First-principles data

beta-silicon nitride, Hf(Si) defect, charge -1, spin 1/2, about Cs symmetry, nucleus: Si with 4 N at 1.65 to 1.75 Å, 3.06 Å from the atom with the most spin, mean of 2 alike
functional: DD-PBE0 on HSE06 geometries
remark: the isotropic part lacks core polarization
isotropic ²⁹Si hyperfine coupling a: -63.8 MHz
axial ²⁹Si hyperfine coupling b (A∥ = a + 2b): -3.12 MHz

bare Ru(0001) slab, C atom (in C6H13S; bonded to 2 H and 2 C; one of 4 alike) of reacted HexSH (split into C6H13S (on Ru) and H (on Ru)), coverage 0.99 × 10¹⁴ cm⁻²
functional: r2SCAN ΔSCF on r2SCAN+rVV10 geometries
remark: its lab check passed, but had no case like this; other products may be lower
core-level C 1s binding energy (from the Fermi level, calibrated to one measured line): 284.32 eV

bare (001) surface of C54-TiSi2, Cl atom (bonded to Zr, and to Ti of the surface; Cl-Zr 2.51 Å, Cl-surface Ti 2.45 Å; one of 2 alike) of intact adsorbed ZrCl4, coverage 0.64 × 10¹⁴ cm⁻²
functional: r2SCAN+rVV10
remark: the thin slab distorts; the surface is metastable, as it has a lower form; partly dissociated, with a bond stretched by over 18%
height above the adsorbate-free surface's top heavy atom: 2.5 Å

the reaction N(CH3)2* + N2H4* → HN(CH3)2* + NH2NH* on N/Ti-terminated TiN(100)
functional: RPBE//rev-vdW-DF2
remark: a lower minimum lies just before the saddle; the top lies below the separated reactants or products
activation barrier from the separately adsorbed reactants: -0.22 eV

molybdenum (space group Im-3m, No. 229), F(i) defect
functional: r2SCAN meta-GGA
relaxation volume (216-site supercell): 12.2 Å³
distance from the defect atom to the nearest Mo atom: 2.04 Å
Bader charge of the F defect atom: -0.82 e

the reaction Nb(CH3O)* → Nb* + CH3O* on Si-terminated NbSi2(10-12)
functional: harmonic transition-state theory on RPBE//rev-vdW-DF2
remark: the surface itself rearranges; a much lower path may exist; an earlier saddle may be higher
log10 of the forward rate constant in s⁻¹ (200 °C): -4.0
log10 of the forward rate constant in s⁻¹ (300 °C): -1.3
log10 of the forward rate constant in s⁻¹ (400 °C): 0.6
log10 of the backward rate constant in s⁻¹ (300 °C, per site at unit coverages): 8.0

α-quartz SiO2 (space group P3221), Se on O's site, charge -1, spin 1/2, about C1 symmetry, nucleus: Se with 2 Si at 2.15 to 2.43 Å, part of the defect, 2.43 Å from the atom with the most spin
functional: DD-PBE0 on HSE06 geometries
remark: this charge is never the stable one; the isotropic part lacks core polarization
isotropic ⁷⁷Se hyperfine coupling a: 229 MHz
axial ⁷⁷Se hyperfine coupling b (A∥ = a + 2b): 128 MHz

cation–anion codoped Pca2₁ HfO2 (Sc on 3.12% of cation sites, F on 1.56% of anion sites), unstressed, one Hf31ScO63F SQS, uniform polarization inversion, SA-type oxygen displacement across the cation planes, Pbcm structure on the path
functional: r2SCAN+rVV10
mean travel of the anions relative to the cations: 0.692 Å
effective charge of an anion over its travel: -2.01 e

C in place of one Sc atom 4.9 Å below the Al/Sc-terminated Al3Sc(111) surface, C relaxes off the site
functional: rev-vdW-DF2
height of C above the clean surface's top atoms: -3.77 Å
displacement of C from the lattice site: 2.00 Å
distance from C to the nearest Al: 2.01 Å
distance from C to the nearest Sc: 2.19 Å
Bader charge of C: -2.88 e
largest displacement of a host atom: 0.11 Å

otherwise H-covered Si(110), reaction P(SiH3)3(g) → P(SiH3)2* + SiH3* (dissociative adsorption) at two bonded surface atoms (bare Si and bare Si), 1.25 nm² cell
functional: r2SCAN+rVV10
length of the new P-Si bond in the product: 2.29 Å
length of the new Si-Si bond in the product: 2.37 Å

interstitial Al atom in porous organosilicate glass (SiCOH) with two methyls per three Si atoms, in charge state +1, mean value across supercells
functional: r2SCAN+rVV10 on r2SCAN geometries
remark: not checked against measurements; the glass is a bond-switching model
barrier to migrate 10 Å from its lowest site: 3.59 eV

one K atom on free-standing monolayer 1H-WSe2 with a vacancy of one W and all its six Se neighbours, where it lands, in a periodic sheet of 74 atoms
functional: HSE06+rVV10 on r2SCAN+rVV10 geometries
highest filled level relative to the vacuum (on the atom's side): -5.18 eV
lowest empty level relative to the vacuum (on the atom's side): -4.54 eV